Simulation summary

Formula  System  Method  Remark  Quadrupole coupling C_Q of ¹⁷O [MHz]  Field-gradient asymmetry η
low-density amorphous InGaZnO₄ (5.24 g/cm³)  O atom (bonded to 2 Ga and 1 Zn at 1.84 to 1.95 Å), defect-free, quenched sample 3  r2SCAN  such values missed their lab check; a learned potential made the glass  5.53  0.65